DFT results

Formula  Space group  Case  Method  Remark  Cell length a [Å]  Distance from Cu to its farthest first-shell neighbor [Å]
Au$_{9}$CuAg$_{2}$  Cmmm, #65  at 16 GPa  r²SCAN  doubtful  3.918  2.777